| crystal | case | theory | widening of the opening (mean in-plane move of the nearest atoms away from the guest) [Å] |
|---|---|---|---|
| one He atom on free-standing monolayer 1H-MoS2 with one Mo vacancy | at the in-pore minimum | r2SCAN+rVV10 | 0.07 |